Computed values

Within GGA-PBEsol, Ag₃TlZrS₄ [P-43m] (+1% biaxial strain in the (001) plane, other dimensions held) (remark: doubtful) is found to have a CBM effective mass of 0.61 m0.

Sc3IrCu2Al3 [P-62m] was studied in r²SCAN, where its D(E) averaged from about 0.2 eV below to about 0.2 eV above EF equals 0.799 states/eV per atom.

Within PET-OMat-S (machine-learned potential), WCoRu₃ [Cm] is found to have an average volume per atom of 13.6 Å^3/atom.

Within HSE, MnC18N5H16O4 [P-1] (+4.5% uniaxial strain along [001]) is found to have a largest atomic spin magnetic moment of 3.438 Bohr magnetons.

Al4GaAs5 [I-4] was studied in GGA-PBEsol, where its polycrystalline P-wave velocity equals 5.589 km s⁻¹, its speed of sound (shear waves, polycrystal) equals 3.162 km s⁻¹ and its Debye temperature from elastic constants equals 368.7 K.

Within GGA-PBEsol, Li₂CdPbO₄ [P2/m] (remark: doubtful: it relaxed to a cell whose proportions differ from the given one's by over 8%) is found to have a VRH shear modulus G of 34.15 GPa, an E_VRH of 90.60 GPa, a VRH Poisson's ratio of 0.326, a polycrystalline P-wave velocity of 4.312 km s⁻¹ and a speed of sound (shear waves, polycrystal) of 2.189 km s⁻¹.

YLuN2 [P-3m1] (at 16 GPa) was studied in HSE, where its calculated direct gap Eg,dir equals 1.314 eV and its optical transition energy (median) equals 4.517 eV.

NaNCO [Cm] (on the lattice of AgNCO) was studied in DD-r²SCANH, where its calculated direct gap Eg,dir equals 8.575 eV.